Simulation summary

We ran r2SCAN+rVV10 on Ti2N (101) covered by Ca (111) and found that its work of separation (WoS) is 1.78 J/m^2, its work of adhesion Wad (at most 2γ_metal) is 1.12 J/m^2, its contact angle θ is 0 deg and its interfacial separation is 2.26 Å.
We ran r2SCAN+rVV10 on tetragonal CuAl2 (211) with a cubic RuAl (110) overlayer and found that its work of interfacial separation is 4.03 J/m^2, its shortest film–substrate distance is 2.41 Å and its CPD is 0.613 eV.
We ran r2SCAN+rVV10 on antifluorite Na2O (110) with a cubic CaSe (100) overlayer and found that its work of interfacial separation is 0.695 J/m^2, its shortest film–substrate distance is 2.26 Å and its potential step due to the interface dipole is 1.42 eV.
We ran r2SCAN+rVV10 on C2/m TaSb2(20-1) on Pm-3n Nb3Ge(100) and found that its work of interfacial separation is 2.61 J/m^2, its shortest film–substrate distance is 2.67 Å and its CPD is 1.20 eV.
We ran r2SCAN+rVV10 on Ir(001) on LiNbO3(11−20) (lithium niobate structure) (remark: this method failed a lab check: a work of adhesion's change between two substrates) and found that its work of separation (WoS) is 1.62 J/m^2, its work of adhesion Wad (at most 2γ_metal) is 1.62 J/m^2 and its contact angle θ is 123 deg.
We ran r2SCAN+rVV10 on hexagonal Sc2O2S (0001) with a chalcopyrite MgGeAs2 (100) overlayer and found that its work of interfacial separation is 0.654 J/m^2, its shortest film–substrate distance is 1.91 Å and its potential step due to the interface dipole is 0.350 eV.
When Sn-ended Zr2SnC (0001) covered by RuAl (110) is calculated with r2SCAN+rVV10, the work of separation (WoS) is 3.23 J/m^2, the work of adhesion Wad (at most 2γ_metal) is 3.23 J/m^2, the contact angle θ is 78.8 deg and the interfacial separation is 2.33 Å.
We ran r2SCAN+rVV10 on tetragonal MgAs4 (100) with a trigonal PtSe2 (0001) overlayer (remark: this method failed a lab check: work of separation) and found that its work of interfacial separation is 0.269 J/m^2.
When Pm-3m CoAl(110) on F-43m AlAs(110) is calculated with r2SCAN+rVV10 (remark: this method failed a lab check: work of separation), the work of interfacial separation is 2.00 J/m^2.
When tetragonal zirconia-type HfO2 (101) covered by Pd (111) is calculated with r2SCAN+rVV10 (remark: this method failed a lab check: a work of adhesion's change between two substrates), the work of separation (WoS) is 1.33 J/m^2, the work of adhesion Wad (at most 2γ_metal) is 1.33 J/m^2 and the contact angle θ is 107 deg.
We ran r2SCAN+rVV10 on rhombohedral RbHoO2 (10-14) with a cubic ZnSe (111)A overlayer, lattice match 2 and found that its work of interfacial separation is 0.841 J/m^2, its shortest film–substrate distance is 1.99 Å and its potential step due to the interface dipole is 2.72 eV.
When cubic NbO (100) with a cubic TaN (100) overlayer is calculated with r2SCAN+rVV10, the work of interfacial separation is 4.12 J/m^2, the shortest film–substrate distance is 2.28 Å and the CPD is 0.616 eV.
We ran r2SCAN+rVV10 on α-Al (100) with a MAX-phase V2GaC (0001) overlayer, lattice match 4 and found that its work of interfacial separation is 4.15 J/m^2, its shortest film–substrate distance is 2.62 Å and its CPD is 0.476 eV.
When hexagonal MoS2 (0001) with a trigonal La2O2Se (0001) overlayer is calculated with r2SCAN+rVV10, the work of interfacial separation is 0.414 J/m^2, the shortest film–substrate distance is 3.01 Å and the potential step due to the interface dipole is -0.343 eV.
We ran r2SCAN+rVV10 on the TaCoTe2 homobilayer (remark: this method failed a lab check: work of separation) and found that its interlayer separation energy is 0.384 J/m^2.
When I4/mmm In(101) on P63/mcm Sc5Ge3(10-10) is calculated with r2SCAN+rVV10, the work of interfacial separation is 2.15 J/m^2, the shortest film–substrate distance is 2.77 Å and the CPD is 0.786 eV.